| Formula | Space group | System | Method | Remark | Result |
|---|---|---|---|---|---|
| CoFeSr₂N₄ | Cmc2₁, no. 36 | - | DFT-LDA | doubtful: it includes the strain energy of another functional's geometry | SrFeN₂–SrCoN₂ mixing energy (Cmce endmembers as reference) -17.25 meV per atom |
| (100) Ca₂RbCl₅ surface | Immm, no. 71 | 8.4 Å thick film | DFT (r2SCAN) | - | surface energy per unit area 0.26 J/m² |
| Sn₃Si₁₃ | Cm, no. 8 | arsenic-for-silicon substitution (AsSi) (site 5 of 13), 1 out of 26 | MS-PBEl | doubtful: it includes the strain energy of another functional's geometry | energy of substitution 0.60 eV |
| Sr3Rh4Zn2 | C2/m | (110) surface, 8.0 Å film | PET-OMAD-S (machine-learned potential) | - | surface energy per unit area 1.08 J/m² |